{"compound": "Ruddlesden-Popper Sr3Fe2O6", "space_group": "I4/mmm", "system": "(101) surface, 7.5 Å film", "method": "AM05", "remark": "not the ground state", "work function [eV]": 3.20}
{"compound": "Ga₂Co₃Ge₂", "space_group": "Immm", "system": "substitutional Rh impurity at the Co site (Rh_Co) (8-fold site), dopant: Rh, 6.67%", "method": "DFT-PBEsol", "lattice constant a [Å]": 3.904, "lattice constant b [Å]": 4.042, "lattice constant c [Å]": 11.55, "mean distance from the doped site to its 8 nearest neighbours [Å]": 2.485, "change in volume per atom [%]": 1.586}
{"compound": "Ni₃IrSc₂", "space_group": "R3̄m", "system": "substitutional Mn impurity at the Sc site (Mn_Sc), 1 in every 8 substituted", "method": "DFT-HSE06", "remark": "doubtful: the cell isn't fully relaxed", "substitution energy [eV]": 0.38}
{"compound": "MgBiO3", "space_group": "R-3", "method": "MACE-MPA-0 (machine-learned potential)", "shear modulus (Hill average) [GPa]": 60.85, "Young's modulus (Hill average) [GPa]": 157.3, "elastic constant C11 [GPa]": 218.1, "elastic constant C12 [GPa]": 89.37, "elastic constant C13 [GPa]": 82.17, "elastic constant C33 [GPa]": 196.5}
{"compound": "In₄PdPt₂", "space_group": "R3̄m", "system": "(101̄1)-oriented surface, slab thickness = 10.8 Å", "method": "DFT-HSE06", "remark": "doubtful: it includes the strain energy of another functional's geometry", "surface energy [J/m²]": 0.75}
{"compound": "KMgH₉C₂O₁₀", "space_group": "P1̄", "system": "neutral O interstitial (Oᵢ), 46-site supercell, all Δμ = 0 relative to the elemental phases", "method": "SevenNet-l3i5 (machine-learned potential)", "formation energy [eV]": 2.91}
{"compound": "Sn₂GaMgBa", "space_group": "I4̄m2", "method": "DFT-r2SCAN", "lattice constant a [Å]": 4.739, "lattice constant c [Å]": 12.73, "density [g/cm³]": 5.445, "mean distance to the nearest neighbour [Å]": 3.047, "shortest distance between two atoms [Å]": 2.888}
{"compound": "GaAl₂WHf₂", "space_group": "C2/m", "method": "N12", "volume [Å³ per atom]": 17.1}
{"compound": "Ru₂Cl₅I", "space_group": "Amm2", "system": "neutral interstitial Xe atom (Xeᵢ), 32-atom supercell", "method": "DFT-r2SCAN", "density of states within about 0.4 eV of the Fermi level [states/eV per atom]": 0.564}
{"compound": "Nb3VN4", "space_group": "P3m1", "system": "neutral Nb vacancy (site 3 of 3), 32-atom cell", "method": "DFT-r2SCAN", "density of states within about 0.4 eV of the Fermi level [states/eV per atom]": 0.510}
{"compound": "Co₂Rh₃Ru", "space_group": "P3m1", "system": "(112̄0)-oriented surface, slab thickness = 4.0 Å", "method": "DFT-HSE06", "density of states within about 0.2 eV of the Fermi level [states/eV per atom]": 0.348, "spin polarisation near the Fermi level [%]": -7.81, "largest spin moment on one atom [μB]": 2.258}
{"compound": "AlGa₃N₄", "space_group": "Pmm2", "system": "substitutional O impurity at the N site (O_N) (next to 1 Al and 3 Ga), 1 in every 16 substituted", "method": "DFT-r2SCAN", "remark": "doubtful", "net spin moment of the cell [μB]": 0.305, "largest spin moment on one atom [μB]": 0.014}
{"compound": "NiZr₆Cl₁₅", "space_group": "Im3̄m", "system": "substitutional S impurity at the Cl site (S_Cl) (site 1 of 2), 1 in every 30 substituted", "method": "PET-OMAD-S (machine-learned potential)", "substitution energy [eV]": 1.04}
{"compound": "NiBaSi", "space_group": "P4/nmm", "system": "(1 0 0)-oriented surface, slab thickness = 12.0 Å", "method": "DFT-PBEsol", "theoretical band gap [eV]": 0.00}
{"compound": "RhCsSe₂", "space_group": "P3̄m1", "system": "neutral Rh interstitial (Rhᵢ), 36-site supercell, all Δμ = 0 relative to the elemental phases", "method": "vdW-DF-cx", "remark": "doubtful: it includes the strain energy of another functional's geometry", "formation energy [eV]": 2.62}
{"compound": "Ga₆InN₇", "space_group": "R3", "system": "neutral N vacancy (V_N) (site 3 of 3), 28-site supercell, all Δμ = 0 relative to the elemental phases", "method": "DFT-r2SCAN", "formation energy [eV]": 4.23}